First-principles data

Calculations on Ca23BiGe4O32 in Amm2 with HSE06 yield a calculated E_g of 0.86 eV.

With DD-r²SCANH with spin-orbit coupling, we obtain for NaNb3O8 in P21/m a calculated E_g of 6.50 eV.

Calculations on TlHoTe2 in R-3m with HSE06 (remark: 4f levels left out) yield a calculated E_g of 0.96 eV.

Calculations on LuAlO3 in Pnma with G0W0 with spin-orbit coupling yield a calculated E_g of 8.66 eV.

Calculations on LaAg(CO3)2 in Pmc21 with HSE06 yield a calculated E_g of 4.26 eV.

When ZnGeP2 (I-42d) is measured, the band gap is 2.2 eV. Calculations on chalcopyrite-type ZnGeP2 with HSE06+D3 yield a calculated E_g of 1.87 eV.

With r²SCANh, we obtain for Mg2CdZnS4 in I-42m a calculated E_g of 3.53 eV.

Calculations on Ag7CoSb8S8 in P1 with r²SCAN+rVV10 yield a calculated E_g of 0.20 eV.

With HSE06, we obtain for Nb3Sb2Te5 in I-43m a calculated E_g of 1.26 eV.

With HSE06, we obtain for Li2CdSiO4 in Pmn21 a calculated E_g of 4.61 eV.

With HSE06, we obtain for KCdI3 in Pnma a calculated E_g of 3.24 eV.

Calculations on SrCa3Sn4O12 in Pm with HSE06 yield a calculated E_g of 3.98 eV.

With HSE06, we obtain for Nb3As5O15 in Pnc2 a calculated E_g of 2.72 eV.

With r2SCAN, we obtain for Mn3Os13 in Amm2 a calculated E_g of 0.00 eV.

With HSE06, we obtain for BaSiTeO6 in P312 a calculated E_g of 5.29 eV.

With HSE06, we obtain for Cu8Cd3ZrSn4Te8Se8 in Imm2 a calculated E_g of 0.00 eV.